Calculated properties

formula; space group; system; method; result
BiSnSe2; R-3m; -; G₀W₀@r²SCAN; "excited-electron lifetime at 2 eV from one-shot GW 4.9 fs; inelastic mean free path (IMFP) of 2 eV electrons from G₀W₀ 5.3 nm; inelastic mean free path (IMFP) of 5 eV electrons from G₀W₀ 1.7 nm; G0W0 quasiparticle lifetime of holes 2 eV below the Fermi level 14.0 fs; hole IMFP at 2 eV (G0W0) 9.5 nm"
PbBi3; R-3m; start: r²SCAN; G₀W₀@r²SCAN; "excited-electron lifetime at 2 eV from one-shot GW 8.2 fs; inelastic mean free path (IMFP) of 2 eV electrons from G₀W₀ 10.2 nm; G0W0 quasiparticle lifetime of holes 2 eV below the Fermi level 10.0 fs; hole IMFP at 2 eV (G0W0) 8.1 nm; inelastic mean free path (IMFP) of 5 eV electrons from G₀W₀ 1.7 nm"
Zr5N4; I4/m; start: r²SCAN; G₀W₀@r²SCAN; "excited-electron lifetime at 2 eV from one-shot GW 7.0 fs; inelastic mean free path (IMFP) of 2 eV electrons from G₀W₀ 3.3 nm; G0W0 quasiparticle lifetime of holes 2 eV below the Fermi level 4.3 fs; hole IMFP at 2 eV (G0W0) 1.8 nm; inelastic mean free path (IMFP) of 5 eV electrons from G₀W₀ 0.6 nm"
BiScSe2; R-3m; -; G₀W₀@r²SCAN; "excited-electron lifetime at 2 eV from one-shot GW 17.2 fs; inelastic mean free path (IMFP) of 2 eV electrons from G₀W₀ 6.7 nm; inelastic mean free path (IMFP) of 5 eV electrons from G₀W₀ 1.7 nm; G0W0 quasiparticle lifetime of holes 2 eV below the Fermi level 17.2 fs; hole IMFP at 2 eV (G0W0) 5.8 nm"